DFT results

According to ωB97M-V/C-PCM//B3LYP-D4 with no outer waters, the aqueous equilibrium [MoO3(OH)]⁻ + H3PO4 + H2O ⇌ [MoO2(HPO4)(OH)(H2O)2]⁻ (ligand, in any protonation state: phosphate) (remark: not checked against measurements, and ωB97M-V/SMD's mean absolute error on binding constants is 8.1 log units) has a log10 of the equilibrium constant at 25 °C of 2.8. According to harmonic transition-state theory on RPBE//rev-vdW-DF2, the reaction SiH2I2* → SiH2I* + I* on Si-terminated C49-TiSi2(021) (axes a < c < b) (remark: it probably has a faster way to split; the saddle is mainly another motion than the bond's breaking; further bonds break past the saddle; the reactant is unbound in this method, so this means little) has a log10 of the forward rate constant in s⁻¹ (200 °C) of 9.5, a log10 of the forward rate constant in s⁻¹ (300 °C) of 9.9 and a log10 of the forward rate constant in s⁻¹ (400 °C) of 10.2. At the r2SCAN+rVV10//rev-vdW-DF2 level, PH₂/Ir(111) (remark: the same calculation in rev-vdW-DF2 missed its lab check) shows a formation energy (against PH3(g) and H2(g)) of -2.50 eV. According to HSE06 on r2SCAN geometries, an In atom (neighbours O at 2.03, 2.04, 2.08 and 2.12 Å; nearest metal In at 3.22 Å; 2.35 Å from the defect) at an O vacancy (charge +2; the missing O was bonded to 4 In; nearest metals In at 2.4 Å, Ga at 2.4 Å, In at 2.6 Å, In at 2.7 Å and In at 2.7 Å) in amorphous InGaZnO_x (In/Ga/Zn molar ratio 3/1/1) (remark: such values missed their lab check, which had only other elements; a learned potential made the glass; the structure isn't a minimum in HSE06; the sign means little, as η is near 1) has a quadrupole coupling C_Q of ¹¹⁵In of 287 MHz and a field-gradient asymmetry η of 0.98. At the r2SCAN-D4/SMD//B3LYP-D4 level, the aqueous cleavage of the Si-Ge bond of Si(OSiH3)(GeH3)2-GeH3 (a cluster model of SiGe under its native oxide) by water (competing associative path, not the lowest found, 3 extra explicit waters, pure water) (remark: this method missed its lab check; ωB97M-V's barriers for Ge and SiGe are far above those from measured etch rates) shows a Gibbs energy barrier at 25 °C (largest rise from the reactants or any minimum reached first) of 86.9 kJ/mol. At the DFT (LDA) level, a (001)-stacked superlattice of perovskite-structured SrTiO₃ and BaTiO₃ (1 and 1 cation planes in turn, stress-free, space group Cm, pseudocubic axes a ≤ b, single domain at 0 K and fixed strain) (remark: the same calculation in r2SCAN+rVV10 missed its lab check; functionals disagree over twofold along one direction; the cell is polar, so this may be a frozen ferroelectric's response; omits the quantum motion that keeps real SrTiO3 non-polar) shows a lowest principal static permittivity of 128, a middle principal static permittivity of 247 and a highest principal static permittivity of 309. According to ωB97M-V//ωB97X-D3(BJ), gaseous Zn(tBu) (name: (tert-butyl)zinc) has a Zn 4s share of the orbital emptied by vertical ionization of 41 %, a C 2p share of the orbital emptied by vertical ionization of 34 %, a H 1s share of the orbital emptied by vertical ionization of 8 %, a C 2s share of the orbital emptied by vertical ionization of 5 %, a share of the orbital emptied by vertical ionization that lies outside the free atoms' occupied shells of 12 % and a root-mean-square radius of the orbital emptied by vertical ionization of 2.1 Å. At the DFT-r2SCAN level, an O vacancy in amorphous InGaZnO4 of low density (4.75 g/cm³) (168-atom sample no. 7) (remark: a learned potential made the glass; not checked against measurements) shows a mean energy over all O sites, relative to the most stable form found (charge +2, each only locally relaxed) of 1.71 eV and a standard deviation of the energy over all O sites (charge +2, each only locally relaxed) of 0.66 eV. At the HSE06 on r2SCAN+rVV10 geometries level, a substrate-free Hf₀.₅Zr₀.₅O₂ film with a thickness of 6 cation layers, cut parallel to the (001) plane of the polar Pca21 crystal (polar axis along c, alternating Hf/Zr layers, substitution of 2 F for one O, 1 per face per 26 Å² cell, face polarity labels taken from the as-cut slab) (remark: not checked against measurements; the film left that phase as it relaxed, and what it became depends on the search; the k-mesh can miss a band edge) shows an ionisation energy (polarization's positive face) of 8.51 eV, an ionisation energy (polarization's negative face) of 8.67 eV, an electron affinity (polarization's positive face) of 3.23 eV, an electron affinity (polarization's negative face) of 3.39 eV and a calculated band gap (counting any surface states) of 5.29 eV. At the CCSD(T)//ωB97X-D3(BJ) level, the gas-phase ion-pair formation e⁻ + SnH2(OMe) → SnH2⁻ + OCH3⁺ (rearranged) + e⁻ (remark: not checked against measurements) shows a thermochemical threshold energy at 0 K of 8.17 eV. At the DFT-r2SCAN level, 4H-SiC (P63mc) with Bi on 6.25% of the C sites (3.0×10²¹ cm⁻³) (periodic array of neutral dopants, site beside 4 Si (hexagonal), at the undoped r2SCAN lattice, site symmetry 3m, no spin-orbit coupling) (remark: not checked against measurements; another form is close in energy, and other methods may prefer it; the valence band edge is ill-defined) shows a calculated mean energy of the third-lowest minority-spin impurity band in the gap (above the valence band edge) of 1.89 eV, a calculated bottom of the third-lowest minority-spin impurity band in the gap (above the valence band edge) of 1.66 eV, a calculated top of the third-lowest minority-spin impurity band in the gap (above the valence band edge) of 2.39 eV, a filling of the third-lowest minority-spin impurity band in the gap of 29 %, a share on Bi of the third-lowest minority-spin impurity band in the gap of 33 % and a share on Bi's neighbors of the third-lowest minority-spin impurity band in the gap of 23 %. At the DD-PBE0 level, a single F-for-O substitution in an amorphous oxide with cation composition In:Ga:Zn = 1:3:2 (oxygen position formerly bound to gallium at 1.86, 1.87 and 2.19 Å and indium at 2.30 Å, Fermi level at the bottom of the conduction band, relative to half a molecule each of F₂ and O₂) (remark: a learned potential made the glass; not checked against measurements; one site in one model; the ion has left its site, so it's more like an interstitial near a neutral vacancy) shows a formation energy (charge -1) of -0.35 eV.